Formula	Symmetry	Case	Method	Result
Ge1 In1 Se1	R-3m, rhombohedral	carriers: both	HSE06	minimum direct CB1–CB2 splitting near the CBM (HSE06, up to 5 eV) 0.87 eV; m_h* in the lightest direction (HSE06) 0.09 m_e; maximum effective mass of holes over all directions with the HSE06 hybrid functional 1.11 m_e; assured hole density-of-states effective mass (HSE06) 0.42 m_e; hole Fermi surface complexity factor (HSE06) 2.6; assured hole complexity factor calculated with the HSE06 hybrid functional 2.6
Sb1 Sc1 Se3	Pnma, orthorhombic	carriers: electrons	HSE06	minimum direct CB1–CB2 splitting near the CBM (HSE06, up to 5 eV) 0.18 eV; limited electron m*_DOS (HSE06) 0.71 m_e